First-principles data

Crystal, Case, Theory, Remark, Thermochemical threshold energy at 0 K [eV]
HfCl(OH)2 + Cl⁺ + 2e⁻ channel in the electron ionization of gas-phase HfCl2(OH)2, -, B2GP-PLYP-D3(BJ)//ωB97X-D3(BJ), not checked against measurements, 18.22
the gas-phase ion-pair formation e⁻ + WO2H → W(O)H⁺ + O⁻ + e⁻, -, PBE0-D3(BJ)//ωB97X-D3(BJ), not checked against measurements, 13.73
gas-phase dissociative attachment (e + SeCl(NH2) → NH2⁻ + SeCl), -, r2SCAN-D4//ωB97X-D3(BJ), not checked against measurements, 1.96
V⁺ production in the gas phase through e⁻ + VO → V⁺ + O + 2e⁻, -, r2SCAN-D4//ωB97X-D3(BJ), not checked against measurements, 13.50
gas-phase ion-pair dissociation e⁻ + SO2I2 → SOI2⁺ (rearranged) + O⁻ + e⁻, -, ωB97M-V//ωB97X-D3(BJ), not checked against measurements, 11.84
the gas-phase dissociative ionization e⁻ + MoO2Cl2(SMe2) → MoO2Cl2 + Me2S⁺ + 2 e⁻, -, ωB97M-V//ωB97X-D3(BJ), not checked against measurements, 9.12
gas-phase dissociative electron attachment e⁻ + InMe2(OH2) → InMe(OH2)⁻ (as loosely held pieces) + CH3, -, ωB97M-V//ωB97X-D3(BJ), not checked against measurements, 0.99
electron-induced heterolytic cleavage of an isolated In(O)H molecule into H⁻ and the ion–neutral complex InO⁺, -, r2SCAN-D4//ωB97X-D3(BJ), not checked against measurements, 10.98
dissociative electron capture by gaseous IrHCl to give IrCl + H⁻, -, PBE0-D3(BJ)//ωB97X-D3(BJ), not checked against measurements, 2.27
SiF(OH)2 + F⁺ + 2e⁻ channel in the electron ionization of gas-phase SiF2(OH)2, -, r2SCAN-D4//ωB97X-D3(BJ), not checked against measurements, 24.38
gas-phase dissociative electron attachment e⁻ + GaMe(NH2) → GaMe + NH2⁻, -, CCSD(T)//ωB97X-D3(BJ), not checked against measurements, 1.38
gas-phase dissociative ionization e⁻ + InMe(NMe2)2 → In(NMe2)2⁺ + CH3 + 2 e⁻, -, ωB97M-V//ωB97X-D3(BJ), not checked against measurements; a ground state's spin is unsure, 9.10
free-electron attachment to vapor-phase SiF2(NH3) releasing one fluorine atom and leaving SiF(NH3)⁻ as a loosely bound adduct of its fragments, -, B2GP-PLYP-D3(BJ)//ωB97X-D3(BJ), not checked against measurements, 6.18
"gas-phase electron–SiFI3 collision process yielding the SiFI2⁺ fragment ion, a neutral I atom and 2 free electrons", -, ωB97M-V//ωB97X-D3(BJ), not checked against measurements, 10.49
the gas-phase dissociative ionization e⁻ + Rh(O2CH)2 → Rh(O2CH) + O2CH⁺ (rearranged) + 2 e⁻, -, B2GP-PLYP-D3(BJ)//ωB97X-D3(BJ), not checked against measurements, 11.38
reaction IrOBr4(g) + e⁻ → IrBr4⁺(g) + O⁻(g) + e⁻, -, CCSD(T)//ωB97X-D3(BJ), not checked against measurements; some of this molecule's thresholds have a large triples correction, 10.48
COBr + Br⁺ + 2e⁻ channel in the electron ionization of gas-phase COBr2, -, CCSD(T)//ωB97X-D3(BJ), not checked against measurements, 13.98
SnBrI + I⁺ + 2e⁻ channel in the electron ionization of gas-phase SnBrI2, -, B2GP-PLYP-D3(BJ)//ωB97X-D3(BJ), not checked against measurements, 11.22
reaction SeCl4(g) + e⁻ → SeCl3⁺(g) + Cl⁻(g) + e⁻, -, r2SCAN-D4//ωB97X-D3(BJ), not checked against measurements, 6.56
gas-phase dissociative electron attachment e⁻ + RuCp(allyl) → RuCp + allyl⁻, -, PBE0-D3(BJ)//ωB97X-D3(BJ), not checked against measurements, 3.40
reaction InH(OH)2(g) + e⁻ → InH(OH)⁺(g) + OH⁻(g) + e⁻, -, B2GP-PLYP-D3(BJ)//ωB97X-D3(BJ), not checked against measurements, 9.09
the gas-phase dissociative electron attachment e⁻ + AlBr3(py) → AlBr2(py)⁻ (as loosely held pieces) + Br, py: pyridine, B2GP-PLYP-D3(BJ)//ωB97X-D3(BJ), not checked against measurements; a ground state's spin is unsure, 3.12
gas-phase dissociative electron attachment e⁻ + MoO2Et → MoO2⁻ + C2H5, -, CCSD(T)//ωB97X-D3(BJ), not checked against measurements; some of this molecule's thresholds have a large triples correction, 1.09
"gas-phase electron–SeOF4 collision process yielding the SeOF3⁺ fragment ion, a neutral F atom and 2 free electrons", -, PBE0-D3(BJ)//ωB97X-D3(BJ), not checked against measurements, 13.24
gas-phase dissociative electron attachment e⁻ + GeCl2(py) → GeCl(py)⁻ + Cl, py: pyridine, ωB97M-V//ωB97X-D3(BJ), not checked against measurements; spin-contaminated, 3.22
gas-phase dissociative attachment (e + C2H3Cl → CH2 + CHCl⁻), parent molecule: chloroethylene, ωB97M-V//ωB97X-D3(BJ), not checked against measurements, 5.85
Ti(NH2)3 + Cl⁺ + 2e⁻ channel in the electron ionization of gas-phase TiCl(NH2)3, -, B2GP-PLYP-D3(BJ)//ωB97X-D3(BJ), not checked against measurements, 17.52
gas-phase dissociative ionization e⁻ + aniline → Ph⁺ + NH2 + 2 e⁻, -, PBE0-D3(BJ)//ωB97X-D3(BJ), -, 12.65
"gas-phase electron–LuH3 collision process yielding the LuH2⁺ fragment ion, a neutral H atom and 2 free electrons", -, PBE0-D3(BJ)//ωB97X-D3(BJ), not checked against measurements, 9.37
gas-phase dissociative ionization e⁻ + TeMeCl → TeMe⁺ + Cl + 2 e⁻, -, B2GP-PLYP-D3(BJ)//ωB97X-D3(BJ), not checked against measurements, 10.85
electron-impact fragmentation of Fe(CO)3(PH3) gas into the anion Fe(CO)2(PH3)⁻ and the cation CO⁺, -, ωB97M-V//ωB97X-D3(BJ), not checked against measurements; the double hybrid and the other functionals disagree; a ground state's spin is unsure, 14.85
gas-phase reaction e + BH2(OH2) → H2O⁺ + BH2 + 2e, -, PBE0-D3(BJ)//ωB97X-D3(BJ), not checked against measurements; the neutral has a lower form, 13.06